DFT results

compound & space group & system & theory & N(E) within ~0.2 eV of E$_F$ [states/eV per atom] \\
\hline
Au$_3$Cu(100) & #139 & thickness t = 9.9 Å & DFT-LDA & 0.253 \\
YTaAl & P4/nmm & (100) surface, 4.1 Å film & HSE & 0.489 \\